Simulation summary

Q: What does r2SCAN+rVV10 give for K2CdGeTe4 [I-42m]?
A: The average volume per atom is 32.7 Å³ per atom.

Q: What does r2SCAN give for Mg<sub>3</sub>Ag [P6<sub>3</sub>/mmc, #194]?
A: The root-mean-square band velocity at E<sub>F</sub> is 11.21 10⁵ m/s, the a-axis plasma frequency is 6.99 eV, the b-axis plasma frequency is 6.99 eV and the Drude plasma frequency for E ∥ c is 7.06 eV.

Task: estimate the PBEsol result for Sr<sub>3</sub>AgZn [P2<sub>1</sub>/m, #11].
Answer: calculated band gap 0.00 eV

Q: What does HSE06 give for Bi<sub>2</sub>MgO<sub>5</sub> [Pbca, #61]?
A: The calculated smallest direct band-gap energy E<sub>g</sub>,dir is 1.68 eV.